Calculated properties

| Crystal | Case | Method | Remark | Migration barrier of the pair of substitutional Pt and a vacancy on Cu sites (along [-101]) [eV] | Migration barrier of the pair of substitutional Pt and a vacancy on Cu sites (along [1-21]) [eV] |
|---|---|---|---|---|---|
| Pt diffusion along the coincidence interface of Cu(111) with N-terminated WC-type TaN(0001) | matched at 4:3 surface cells, rotated by 30°, TaN strained by -0.6% and -0.6% | PBEsol | the same calculation in r2SCAN missed its lab check; an idealized interface | 1.62 | 1.62 |